First-principles data

Within r2SCAN, MoNb4Se2S2 [C2/m] is found to have a ρ_calc of 7.21 g/cm³, a formation energy with respect to competing phases of 117 meV atom⁻¹, a cohesive energy per atom of 5.53 eV atom⁻¹ and an electronic density of states at the Fermi level N(EF) of 0.44 per eV per atom.

TiVP2O8 [C2/m] was studied in r²SCAN+U, where its ρ_calc equals 3.63 g/cm³ and its formation energy with respect to competing phases equals -1 meV atom⁻¹.

Within r2SCAN, Cr4GaCuTe8 [F-43m] is found to have a ρ_calc of 6.17 g/cm³, a formation energy with respect to competing phases of -2 meV atom⁻¹, a cohesive energy per atom of 3.20 eV atom⁻¹ and an electronic density of states at the Fermi level N(EF) of 0.08 per eV per atom.

FeCuO3 [C2/m] was studied in r²SCAN+U, where its ρ_calc equals 5.38 g/cm³ and its formation energy with respect to competing phases equals 141 meV atom⁻¹.

Within r2SCAN, Ni5Zn2Sb [Cmmm] is found to have a ρ_calc of 9.23 g/cm³, a formation energy with respect to competing phases of 68 meV atom⁻¹, a cohesive energy per atom of 3.72 eV atom⁻¹ and an electronic density of states at the Fermi level N(EF) of 0.65 per eV per atom.

Within r2SCAN, Y2Au2In [P4/mbm] is found to have a ρ_calc of 9.75 g/cm³, a formation energy with respect to competing phases of -8 meV atom⁻¹, a cohesive energy per atom of 4.41 eV atom⁻¹ and an electronic density of states at the Fermi level N(EF) of 0.64 per eV per atom.

Gd2SrSe4 [I-42d] was studied in r2SCAN, where its ρ_calc equals 6.68 g/cm³, its formation energy with respect to competing phases equals 48 meV atom⁻¹ and its cohesive energy per atom equals 5.03 eV atom⁻¹.

Within r²SCAN+rVV10, AgTe5 [P-1] (no spin) is found to have a ρ_calc of 6.99 g/cm³, a cohesive energy per atom of 2.59 eV atom⁻¹ and an electronic density of states at the Fermi level N(EF) of 0.316 per eV per atom.

Experiment gives Ga2O3 (R-3c) a density of 6.48 g/cm³ (α, 293 K). Experiment gives Ga2O3 (β, monoclinic, C2/m) a cohesive energy of 4.9031 eV per atom (0 K). α-Ga2O3 [R-3c] was studied in r2SCAN, where its ρ_calc equals 6.46 g/cm³, its formation energy with respect to competing phases equals 18 meV atom⁻¹ and its cohesive energy per atom equals 4.91 eV atom⁻¹.

chalcopyrite BeSiAs2 [I-42d] was studied in r²SCAN+rVV10, where its ρ_calc equals 4.13 g/cm³, its formation energy with respect to competing phases equals -117 meV atom⁻¹ and its cohesive energy per atom equals 4.00 eV atom⁻¹.

When SiC (P63mc) is measured, the density is 3.2 g/cm³ (α (6H)) and the cohesive energy is 6.34 eV per atom (6H). Within r2SCAN, 6H-SiC [P63mc] is found to have a ρ_calc of 3.22 g/cm³, a formation energy with respect to competing phases of -300 meV atom⁻¹ and a cohesive energy per atom of 6.44 eV atom⁻¹.

In experiments on In2CdTe4 (I-4), the density is 5.9 g/cm³ (defect chalcopyrite). defect chalcopyrite In2CdTe4 was studied in r2SCAN, where its ρ_calc equals 5.56 g/cm³, its formation energy with respect to competing phases equals -18 meV atom⁻¹ and its cohesive energy per atom equals 2.64 eV atom⁻¹.

Within r²SCAN+D4, Y2GeI2 [R-3m] is found to have a ρ_calc of 5.08 g/cm³ and a formation energy with respect to competing phases of -58 meV atom⁻¹.

Within r2SCAN, Mo3W [Fm-3m] is found to have a ρ_calc of 12.47 g/cm³, a formation energy with respect to competing phases of 1 meV atom⁻¹, a cohesive energy per atom of 6.21 eV atom⁻¹ and an electronic density of states at the Fermi level N(EF) of 0.53 per eV per atom.

Ru2Al3 [I4/mmm] was studied in r2SCAN, where its ρ_calc equals 6.95 g/cm³, its formation energy with respect to competing phases equals -20 meV atom⁻¹, its cohesive energy per atom equals 5.44 eV atom⁻¹ and its electronic density of states at the Fermi level N(EF) equals 0.23 per eV per atom.

As measured, RuB2 (Pmmn) has a density of 7.567 g/cm³ (X-ray). Within r2SCAN, RuB2 [P6/mmm] is found to have a ρ_calc of 7.95 g/cm³, a formation energy with respect to competing phases of 475 meV atom⁻¹, a cohesive energy per atom of 6.06 eV atom⁻¹ and an electronic density of states at the Fermi level N(EF) of 0.67 per eV per atom.

Within r2SCAN, BeHo6S5 [C2/m] is found to have a ρ_calc of 7.66 g/cm³ and an electronic density of states at the Fermi level N(EF) of 0.29 per eV per atom.

Within r2SCAN, Mg8ZnN6 [P63/mcm] is found to have a ρ_calc of 3.07 g/cm³, a formation energy with respect to competing phases of 51 meV atom⁻¹ and a cohesive energy per atom of 3.71 eV atom⁻¹.

Within r2SCAN, Ba2GeAs2 [P21/c] is found to have a ρ_calc of 5.19 g/cm³, a formation energy with respect to competing phases of -16 meV atom⁻¹ and a cohesive energy per atom of 3.84 eV atom⁻¹.

Zr5As2Te4 [R-3m] was studied in r²SCAN+rVV10, where its ρ_calc equals 6.90 g/cm³, its formation energy with respect to competing phases equals 12 meV atom⁻¹, its cohesive energy per atom equals 5.33 eV atom⁻¹ and its electronic density of states at the Fermi level N(EF) equals 0.29 per eV per atom.

Within r2SCAN, TiSrTeO6 [P312] is found to have a ρ_calc of 4.76 g/cm³, a formation energy with respect to competing phases of -39 meV atom⁻¹ and a cohesive energy per atom of 5.32 eV atom⁻¹.

Be2MgP2 [P-3m1] was studied in r²SCAN+rVV10, where its ρ_calc equals 2.44 g/cm³, its formation energy with respect to competing phases equals -89 meV atom⁻¹ and its cohesive energy per atom equals 3.92 eV atom⁻¹.

Within r2SCAN, NbW [Cmmm] is found to have a ρ_calc of 13.73 g/cm³, a formation energy with respect to competing phases of 18 meV atom⁻¹, a cohesive energy per atom of 7.23 eV atom⁻¹ and an electronic density of states at the Fermi level N(EF) of 0.61 per eV per atom.

CrFeY2O6 [P21/c] was studied in r2SCAN, where its ρ_calc equals 5.73 g/cm³, its formation energy with respect to competing phases equals 6 meV atom⁻¹ and its cohesive energy per atom equals 6.35 eV atom⁻¹.